First-principles data

Task: estimate the LC-ωPBE-D3(BJ)/SMD//B3LYP-D4 result for the cleavage of the Ga–N bond by HF in water for the GaCl2(H2O)-NH2 cluster model of GaN (3 further explicit waters, etchant at 1 mol/L, a path on which the metal first binds the new group) (remark: this method missed its lab check; includes the metal's uptake of water; the metal may hold too few waters).
Answer: Gibbs energy with respect to the infinitely separated reactants of the intermediate with the bond intact and a new group other than water coordinated to the metal at 25 °C 13.3 kJ/mol and Gibbs free energy ΔG at 25 °C of the second transition state, in which the Ga–N bond breaks and H is transferred, referenced to infinitely separated reactants 48.2 kJ/mol

Q: What does ωB97M-V/C-PCM//B3LYP-D4 give for the aqueous oxidation of the Ge-Si bond of Ge(GeH3)(SiH3)(OH)-SiH3 (a cluster model of SiGe) by peracetic acid (3 further explicit waters, etchant at 1 mol/L, multistep oxidation) (remark: this method missed its lab check)?
A: The ΔG(INT) vs. separated reactants (bond intact, 25 °C) is 59.3 kJ/mol and the Gibbs energy of the second transition state relative to the separated reactants (Ge-O forms, Ge-Si breaks and O-O breaks, 25 °C) is 73.2 kJ/mol.

Task: estimate the r2SCAN-D4/SMD//B3LYP-D4 result for the reaction Si(OH)2F-OH + F⁻ (Si–O cleavage, aq) (3 further explicit waters, etchant at 1 mol/L, associative path) (remark: this method missed its lab check).
Answer: G_rel of the intermediate (adduct, 25 °C, separated reactants as reference) -1.7 kJ/mol and Gibbs free energy of the product complex relative to the separated reactants at 25 °C 10.0 kJ/mol